DFT results

LDA run on intermetallic MgTiNi in P4/nmm, (100)-oriented surface, 7.5-Å-thick slab finished: electronic DOS in a window of about ±0.2 eV centered on the Fermi energy = 0.954 states/eV per atom
BEEF-vdW run on intermetallic CoSn4 in I41/acd finished: electronic DOS in a window of about ±0.4 eV centered on the Fermi energy = 0.483 states/eV per atom